We ran MACE-MPA-0 (machine-learned potential) on CoRh2Ni3Zn6 in Immm and found that its polycrystalline shear wave velocity is 2.362 km s⁻¹ and its ΘD (elastic) is 338.4 K. We ran PET-MAD-S 1.6 (machine-learned potential) on V2TaWGe8 in P-1 and found that its polycrystalline shear wave velocity is 3.596 km s⁻¹ and its ΘD (elastic) is 478.1 K. When HgIn2SeTe3 in P1 is calculated with DFT-PBEsol, the polycrystalline shear wave velocity is 1.485 km s⁻¹ and the ΘD (elastic) is 153.6 K. When Cs4Mg2Zn2As3P in Fmm2 is calculated with DFT-r2SCAN, the polycrystalline shear wave velocity is 1.881 km s⁻¹ and the ΘD (elastic) is 200.1 K. We ran MACE-MPA-0 (machine-learned potential) on Mg6NiPtPd4 in I4/mmm (remark: doubtful: it relaxed to a cell whose proportions differ from the given one's by over 8%) and found that its polycrystalline shear wave velocity is 2.164 km s⁻¹ and its ΘD (elastic) is 288.5 K. We ran SevenNet-l3i5+D3(BJ) (machine-learned potential) on KRb3Pd2O4 in Cm and found that its polycrystalline shear wave velocity is 2.014 km s⁻¹ and its ΘD (elastic) is 257.3 K. We ran PET-OMat-S (machine-learned potential) on Y2Fe4SiGe3 in Amm2 and found that its polycrystalline shear wave velocity is 2.931 km s⁻¹ and its ΘD (elastic) is 387.5 K. When Ba2Zn4AlGaSn2 in Amm2 is calculated with DFT-HSE06, the polycrystalline shear wave velocity is 2.303 km s⁻¹ and the ΘD (elastic) is 262.2 K. When MgZnGe2As4 in Pc is calculated with PET-OMat-S (machine-learned potential), the polycrystalline shear wave velocity is 2.535 km s⁻¹ and the ΘD (elastic) is 288.7 K. When Sc2S2Se in Immm is calculated with DFT-PBEsol, the polycrystalline shear wave velocity is 3.208 km s⁻¹ and the ΘD (elastic) is 378.1 K. When Ca2PdPtH8 in C2/m is calculated with PET-OMAD-S (machine-learned potential) (remark: doubtful: it relaxed to a cell whose proportions differ from the given one's by over 8%), the polycrystalline shear wave velocity is 1.760 km s⁻¹ and the ΘD (elastic) is 269.7 K. We ran MACE-MPA-0 (machine-learned potential) on Mg2CdZnSe2S2 in Amm2 and found that its polycrystalline shear wave velocity is 2.212 km s⁻¹ and its ΘD (elastic) is 252.6 K. We ran MACE-MPA-0 (machine-learned potential) on Co6Zn3Si2Ge in Cmmm and found that its polycrystalline shear wave velocity is 3.009 km s⁻¹ and its ΘD (elastic) is 445.5 K. We ran DFT-r2SCAN on MgCdV2O7 in C2 and found that its polycrystalline shear wave velocity is 2.761 km s⁻¹ and its ΘD (elastic) is 393.0 K. We ran DFT-PBEsol on ZnVF6 in P312 and found that its polycrystalline shear wave velocity is 2.277 km s⁻¹ and its ΘD (elastic) is 335.5 K. We ran DFT-PBEsol on ordered In0.4Ga0.6P in R3m and found that its polycrystalline shear wave velocity is 3.062 km s⁻¹ and its ΘD (elastic) is 360.9 K. When Cu6SnWSe4S4 in Imm2 is calculated with PET-MAD-S 1.6 (machine-learned potential), the polycrystalline shear wave velocity is 2.007 km s⁻¹ and the ΘD (elastic) is 242.6 K. When Ba6Se3Te2S in C2/m is calculated with revPBE0, the polycrystalline shear wave velocity is 2.061 km s⁻¹ and the ΘD (elastic) is 200.6 K. When ordered Rb0.5Li0.5I in Cmcm is calculated with DFT-HSE06, the polycrystalline shear wave velocity is 1.157 km s⁻¹ and the ΘD (elastic) is 112.3 K. When Cd2SiGePSbAs2 in P1 is calculated with DFT-PBEsol, the polycrystalline shear wave velocity is 2.373 km s⁻¹ and the ΘD (elastic) is 270.0 K. When Ti4Pt4Ge3Si in Amm2 is calculated with DFT-PBEsol, the polycrystalline shear wave velocity is 2.599 km s⁻¹ and the ΘD (elastic) is 336.6 K. When Rb3Sc2AlSb3H3 in R3 is calculated with DFT-PBEsol, the polycrystalline shear wave velocity is 1.553 km s⁻¹ and the ΘD (elastic) is 168.9 K. When ordered YSb0.5As0.5 in P4/mmm is calculated with PET-OMAD-S (machine-learned potential), the polycrystalline shear wave velocity is 2.627 km s⁻¹ and the ΘD (elastic) is 293.0 K. When Ba2Ca2Au4As3P in Cm is calculated with PET-OMAD-S (machine-learned potential), the polycrystalline shear wave velocity is 2.079 km s⁻¹ and the ΘD (elastic) is 239.8 K. We ran DFT-PBEsol on ordered Ge1.5Sn1.5C in Cm and found that its polycrystalline shear wave velocity is 2.565 km s⁻¹ and its ΘD (elastic) is 313.0 K. We ran DFT-PBEsol on Mg5CdS2Se2Te2 in P1 and found that its polycrystalline shear wave velocity is 2.021 km s⁻¹ and its ΘD (elastic) is 224.9 K. We ran PET-MAD-S 1.6+D3(BJ) (machine-learned potential) on Ga2Al2Te5Se in P1 and found that its polycrystalline shear wave velocity is 1.980 km s⁻¹ and its ΘD (elastic) is 208.9 K. When MgNb2O6 in C2/m is calculated with DFT-PBEsol, the polycrystalline shear wave velocity is 3.199 km s⁻¹ and the ΘD (elastic) is 461.5 K. When Fe4Ga3 in I4/mmm is calculated with DFT-PBEsol, the polycrystalline shear wave velocity is 2.696 km s⁻¹ and the ΘD (elastic) is 389.1 K. We ran DFT-PBEsol on Ga2Al2N3P in Cmm2 and found that its polycrystalline shear wave velocity is 4.405 km s⁻¹ and its ΘD (elastic) is 621.0 K. We ran SevenNet-l3i5 (machine-learned potential) on Sr2CuAgF8 in Fmmm and found that its polycrystalline shear wave velocity is 2.246 km s⁻¹ and its ΘD (elastic) is 301.0 K. We ran DFT-PBEsol on Pt2AgAu in P2/m and found that its polycrystalline shear wave velocity is 1.817 km s⁻¹ and its ΘD (elastic) is 243.3 K.